First-principles data

Cd2SeCl2 in P-3m1, #164 by r2SCAN+rVV10 → calculated band gap 1.7 eV
SbSeI in Pnma, #62 by r2SCAN → effective hole mass mh* along the direction of largest mass 1.37 m0, energy separation between the highest and second-highest valence bands at the VBM k-point 0.09 eV, minimum CB to CB+1 separation ΔE_min around the CBM 0.00 eV, minimum splitting between the top two valence bands near the VBM 0.00 eV